DFT results

## Li2SnS3 [#9]
Boltzmann equation in r²SCAN results
Wigner coherence term as a fraction of the total lattice thermal conductivity at 300 K (r2SCAN, Boltzmann transport): 2.19 %
lattice thermal conductivity anisotropy ratio κ_max/κ_min at 300 K (BTE, r2SCAN): 1.76
lowest principal lattice thermal conductivity at 300 K from the phonon Boltzmann equation with r2SCAN force constants: 4.58 W m-1 K-1
mean fractional phonon linewidth at T = 300 K from r²SCAN Boltzmann transport calculations: 1.44 %
orientation-averaged phonon thermal conductivity at 300 K from r²SCAN Boltzmann transport calculations: 5.88 W m-1 K-1

## Hg2GeO4 [#62]
HSE06 results
net spin moment: 0.00 μB per atom

## SrCoRuO3(O2) [#14]
r²SCAN+U results
shear modulus G: 52 GPa
tensile modulus: 136 GPa

## Rb2AgScBr6 [Fm-3m]
HSE06 results
calculated minimum direct band gap: 4.29 eV

## Mg4ZrPd15 [#123]
r²SCAN, with independent particles results
k_film(248 nm): 2.22
n (film, λ = 248 nm): 1.30

## La4GeTe3 [Cmmm], wavelength: 633, thickness: 10
PBEsol results
mean absorption cross section per unit volume of a small sphere in water at wavelengths from 400 to 700 nm: 13.5 μm² per μm³
mean absorption cross section per unit volume of a small sphere in water at wavelengths from 700 to 1350 nm: 11.1 μm² per μm³
average interband ε2 from 800 to 2500 nm: 6.6

## LiNbO3-type ZnTiO3 [#161]
vdW-DF3-opt2 results
mean atomic volume: 10.3 Å³ per atom

## AgHg2GaS4 [#121]
r2SCAN results
shear modulus G: 17 GPa
tensile modulus: 46 GPa

## B2 ZrZn
r²SCAN+rVV10 results
shear modulus G: 54 GPa
tensile modulus: 141 GPa

## PdAg5 [#65], (010)-oriented surface
r2SCAN results
workfunction: 4.28 eV

## Sc2ZnN [#63], temperature: 300
self-consistent phonons (a learned potential corrected by r²SCAN, on DFT's structure as the potential relaxed it when warm) results
lowest static mode wavenumber in the superlattice at 300 K from SCPH using an r2SCAN-corrected machine-learned force field: 25 1/cm
SCPH static frequency of the lowest cell-doubling phonon at 300 K with an r2SCAN-corrected MLIP: 50 1/cm
static SCPH frequency of the lowest zone-center optical mode at 300 K using an r2SCAN-corrected MLIP: 89 1/cm
degree of anharmonicity at 300 K with zero-point vibrations included (SCPH, ML potential corrected to r2SCAN): 0.18
volume at 300 K from SCPH with an r2SCAN-corrected machine-learned potential: 15.22 Å³ per atom
vibrational free energy at 300 K from SCPH with an r2SCAN-corrected potential: 14.5 meV per atom

## Cu2SiSe3 [P31], (0001) surface
r²SCAN+D4 results
remark: may be polar
γ_surf: 0.57 J/m²